Calculated properties

crystal & space group & system & functional & remark & result \\
\hline
orthorhombic Y$_{3}$ZrAs$_{4}$ & Cmmm, No. 65 & Sb on the As site (Sb$_{As}$) (next to 4 Y and 2 Zr), 1 in every 16 substituted & GGA-PBEsol & - & average DOS within approximately ±0.4 eV of the Fermi level 0.269 states/eV per atom \\
tetragonal YPt$_{6}$Ga & P4/mmm, No. 123 & - & r²SCAN & - & average DOS within approximately ±0.4 eV of the Fermi level 0.576 states/eV per atom \\
rhombohedral HfZrTi$_{3}$N$_{5}$ & R3m, No. 160 & C on the N site (C$_{N}$) (site 3 of 5), x_C = 20% & HSE03 & - & average DOS within approximately ±0.4 eV of the Fermi level 0.300 states/eV per atom \\
YbFe2Ge2 & I4/mmm & Zn substituting for Ge, 1 in 10 & SOGGA & 4f moments left out & average DOS within approximately ±0.4 eV of the Fermi level 0.732 states/eV per atom; spin polarisation of the electronic states near the Fermi level -42.53 %; cell spin magnetic moment 15.11 μB; maximum site-projected spin moment 1.799 μB \\
trigonal Ca$_{3}$PdAl$_{3}$Ge$_{2}$ & P31m, No. 157 & - & r²SCAN & - & average DOS within approximately ±0.4 eV of the Fermi level 0.357 states/eV per atom \\
tetragonal MgRhCu$_{2}$ & P4/mmm, No. 123 & neutral Cu-on-Rh antisite defect (Cu$_{Rh}$), 32 atoms per supercell & r²SCAN & - & average DOS within approximately ±0.4 eV of the Fermi level 0.403 states/eV per atom \\
tetragonal La$_{8}$Rh$_{5}$Ag & I$\bar{4}$, No. 82 & - & MS-B86bl & - & average DOS within approximately ±0.4 eV of the Fermi level 0.611 states/eV per atom \\
monoclinic NbSnTe$_{3}$Se & Pm, No. 6 & - & rVV10 & - & average DOS within approximately ±0.4 eV of the Fermi level 0.530 states/eV per atom; G$_{H}$ 14.76 GPa; Young's modulus (Voigt–Reuss–Hill average) 37.62 GPa; Hill-averaged Poisson ratio 0.274 \\
hexagonal SrAgSi & P6$_{3}$/mmc, No. 194 & - & GGA-PBEsol & - & average DOS within approximately ±0.4 eV of the Fermi level 0.708 states/eV per atom \\
triclinic HfTa$_{4}$Nb$_{2}$C$_{7}$ & P$\bar{1}$, No. 2 & neutral Hf-on-Nb antisite defect (Hf$_{Nb}$), 28 atoms per supercell & optB88-vdW & - & average DOS within approximately ±0.4 eV of the Fermi level 0.295 states/eV per atom \\
tetragonal Ca$_{2}$Ga$_{7}$Ge & P$\bar{4}$m2, No. 115 & neutral missing Ga atom (v$_{Ga}$) (site 3 of 5), 30 atoms per supercell & HSE & - & average DOS within approximately ±0.4 eV of the Fermi level 0.251 states/eV per atom \\
tetragonal Hf$_{2}$Zr$_{2}$NbN$_{5}$ & I4mm, No. 107 & - & BEEF-vdW & - & average DOS within approximately ±0.4 eV of the Fermi level 0.316 states/eV per atom \\
rhombohedral Mn$_{3}$Ga$_{4}$ & R$\bar{3}$m, No. 166 & neutral missing Ga atom (v$_{Ga}$) (11-fold site), 28 atoms per supercell & HISS & - & average DOS within approximately ±0.4 eV of the Fermi level 0.271 states/eV per atom; spin polarisation of the electronic states near the Fermi level -13.55 %; cell spin magnetic moment 44.22 μB; maximum site-projected spin moment 4.018 μB \\
rhombohedral Mo$_{3}$S$_{3}$I & R$\bar{3}$, No. 148 & - & HSE & - & average DOS within approximately ±0.4 eV of the Fermi level 0.457 states/eV per atom \\
hexagonal Mg$_{4}$IrRhGe$_{2}$ & P$\bar{6}$m2, No. 187 & - & HSE03 & doubtful & average DOS within approximately ±0.4 eV of the Fermi level 0.224 states/eV per atom \\
Ta3W2Mo & P3m1 & - & GGA-PBEsol & - & average DOS within approximately ±0.4 eV of the Fermi level 0.716 states/eV per atom \\
tetragonal MgSc$_{2}$Ru$_{4}$Al & P4/mmm, No. 123 & Sn on the Al site (Sn$_{Al}$), 1 in every 4 substituted & r2SCAN+SOC & - & average DOS within approximately ±0.4 eV of the Fermi level 0.956 states/eV per atom \\
tetragonal Nb$_{2}$MoGa$_{2}$ & P4/mbm, No. 127 & neutral H interstitial defect (H$_{i}$), 30 atoms per supercell & HSE & - & average DOS within approximately ±0.4 eV of the Fermi level 0.333 states/eV per atom \\
tetragonal RuPtAl$_{2}$ & P4/mmm, No. 123 & - & MS-B86bl & - & average DOS within approximately ±0.4 eV of the Fermi level 0.168 states/eV per atom \\
monoclinic V$_{5}$Cu & P2/m, No. 10 & - & vdW-DF2 & - & average DOS within approximately ±0.4 eV of the Fermi level 1.338 states/eV per atom \\
monoclinic Ba$_{2}$CaLaTe$_{4}$ & P2/m, No. 10 & - & PBEsol+D3(BJ) & - & average DOS within approximately ±0.4 eV of the Fermi level 0.364 states/eV per atom \\
AuAg7 & Fm-3m & Pt substituting for Ag (next to 12 Ag), 1 in 28 & AM05 & - & average DOS within approximately ±0.4 eV of the Fermi level 0.263 states/eV per atom \\
orthorhombic YZr$_{5}$Zn$_{6}$ & Immm, No. 71 & neutral missing Zn atom (v$_{Zn}$) (next to 1 Y, 6 Zn and 7 Zr), 24 atoms per supercell & r²SCAN & - & average DOS within approximately ±0.4 eV of the Fermi level 0.749 states/eV per atom \\
monoclinic ZrSn$_{2}$Te$_{2}$Se$_{4}$ & Cm, No. 8 & - & r2SCAN+D3(BJ) & - & average DOS within approximately ±0.4 eV of the Fermi level 0.233 states/eV per atom \\